Calculated properties

Ca6Sn2O in P-3m1, #164, (10-11)-oriented surface, 12.3-Å-thick slab by hybrid DFT (HSE06) => computed VBM–CBM gap 0.0 eV